Simulation summary

1. IrAl (space group Pm-3m, #221), vacancy-assisted Ni migration, occupying the Al lattice site, associated with a missing Al atom: PBEsol on r2SCAN geometries (remark: the same calculation in r2SCAN missed its lab check; may not be converged with the cell's size) Q at fixed vacancy concentration 3.12 eV
2. niobium trialuminide (space group I4/mmm, #139), vacancy-assisted Pt migration, occupying the Al lattice site, associated with a missing Al atom: PBEsol on r2SCAN geometries (remark: the same calculation in r2SCAN missed its lab check) Q at fixed vacancy concentration 2.39 eV
3. titanium diboride (space group P6/mmm, #191), vacancy-assisted Zn migration, occupying the Ti lattice site, associated with a missing Ti atom: r2SCAN (remark: this method missed its lab check; may not be converged with the cell's size; an upper bound) Q at fixed vacancy concentration 5.17 eV
4. Ni$_{2}$Al$_{3}$ (space group P-3m1, #164), vacancy-assisted Au migration, occupying the Al lattice site, associated with a missing Al atom: optB86b-vdW on r2SCAN geometries (remark: the same calculation in r2SCAN missed its lab check) Q at fixed vacancy concentration 0.77 eV